First-principles data

We ran GFN1-xTB (tight binding) on Ta substituting for W (next to 6 Se) in a sheet of W2Mo3S2Se8 (25% Ta) and found that its computed maximum gap around the Fermi energy is 1.493 eV and its computed occupied-unoccupied gap is 0.000 eV.
When undoped SnS2 (CdI2 type, berndtite, P-3m1) is measured, the band gap is 2.2 eV. When Si substituting for Sn in SnS2 in Fd-3m (12.5% Si) is calculated with mBEEF, the computed maximum gap around the Fermi energy is 1.552 eV and the computed occupied-unoccupied gap is 1.552 eV.
When a Co dopant on a Ta site in M'-type TaGdO4 (1/4 substitution) is calculated with HSE (remark: doubtful), the computed maximum gap around the Fermi energy is 2.000 eV.
We ran GGA-PBEsol on a neutral Si-on-Ge antisite defect in tetragonal ordered Ge0.5Si0.5O2 in P-421m, no. 113 (24-atom supercell) and found that its computed maximum gap around the Fermi energy is 3.080 eV and its computed occupied-unoccupied gap is 3.080 eV.
We ran HSE on a neutral Ba vacancy in monoclinic NbLaBa2O6 in P21/c, no. 14 (40-atom supercell) and found that its computed maximum gap around the Fermi energy is 2.517 eV, its computed occupied-unoccupied gap is 0.813 eV and its maximum spin magnetic moment on a single atom is 0.569 μ_B.
We ran DD-RSH-CAM on a S dopant on an O site (site 1 of 3) in monoclinic Zn2CdO3 in Cc, no. 9 (1/18 substitution) and found that its computed maximum gap around the Fermi energy is 2.444 eV and its computed occupied-unoccupied gap is 2.444 eV.
When monoclinic BiYLi2Te4 in P2/m, no. 10 is calculated with DFT-LDA, the computed maximum gap around the Fermi energy is 1.235 eV and the computed occupied-unoccupied gap is 1.235 eV.
We ran HSE06+D3 on a P dopant on a N site (2-fold site) in monoclinic KN2O2SF5 in P21/m, no. 11 (1/8 substitution) and found that its computed maximum gap around the Fermi energy is 3.485 eV and its computed occupied-unoccupied gap is 3.485 eV.
We ran HSE on a neutral Al-on-Fe antisite defect in trigonal AlFeF6 in P-31c, no. 163 (48-atom supercell) and found that its computed maximum gap around the Fermi energy is 5.568 eV, its computed occupied-unoccupied gap is 5.568 eV, its net spin magnetic moment per cell is 25 μ_B and its maximum spin magnetic moment on a single atom is 4.302 μ_B.
When cubic RhKCs2F6 in Fm-3m, no. 225 is calculated with evGW0@r²SCAN, the computed maximum gap around the Fermi energy is 6.862 eV and the computed occupied-unoccupied gap is 6.862 eV.
When Ge substituting for Bi (site 4 of 4) in Bi4STe5 in P1 (1 in 12) is calculated with HSE06+D3(BJ), the computed maximum gap around the Fermi energy is 0.552 eV and the computed occupied-unoccupied gap is 0.000 eV.
When a P dopant on a N site in hexagonal H4FeNBr3 in P63, no. 173 (1/4 substitution) is calculated with HSE (remark: doubtful), the computed maximum gap around the Fermi energy is 2.753 eV.